First-principles data

compound, case, functional, remark, result
"aqueous ScCl2(H2O)-NHSc(OH)2(H2O) + HF2⁻ reaction (Sc–N cleavage, ScN cluster model)", "3 further explicit waters, etchant at 1 mol/L, a path on which the metal first binds the new group", PBE0-D3(BJ)/SMD//B3LYP-D4, "this method missed its lab check; includes the metal's uptake of water; the metal may hold too few waters; forms with a further bridge, which can be much lower, were left out", "G(reactant complex) − G(separated reactants) at 25 °C -85.1 kJ mol⁻¹; activation free energy from the separated reactants to the first transition state (Sc–F bond formation) at 25 °C -45.1 kJ mol⁻¹; ΔG of the first intermediate (bond unbroken, new non-aqua ligand on the metal) vs. separated reactants at 25 °C -115.0 kJ mol⁻¹; Gibbs energy at 25 °C of the second transition state, where the scandium–fluorine bond forms, referenced to infinitely separated reactants -79.3 kJ mol⁻¹; ΔG(separated reactants → Int2) at 25 °C, with the bond still intact and a new ligand other than water on the metal -136.2 kJ mol⁻¹; free energy of the product complex with respect to the isolated reactants at 25 °C -200.5 kJ mol⁻¹"
"aqueous cleavage of the Si-O bond of SiF-O at a corner of the prism Si6O9, on the edge between its two triangles, whose other corners bear H (a cluster model of SiO2) by HF2⁻", "3 further explicit waters, etchant at 1 mol/L, associative path", ωB97M-V/SMD//B3LYP-D4, this method missed its lab check, "G(reactant complex) − G(separated reactants) at 25 °C 29.8 kJ mol⁻¹; activation free energy from the separated reactants to the first transition state (Si–F bond formation) at 25 °C 35.3 kJ mol⁻¹; G_rel of the 1st intermediate (adduct, T = 25 °C, referenced to separated reactants) 10.2 kJ mol⁻¹; free energy of the Si–F bond-forming/H-transfer transition state TS2 at 25 °C relative to the reactants at infinite separation 18.6 kJ mol⁻¹; relative Gibbs energy of the adduct INT2 (25 °C, separated reactants as zero) 12.3 kJ mol⁻¹; Gibbs free energy of the third intermediate (adduct) relative to the separated reactants at 25 °C -2.8 kJ mol⁻¹"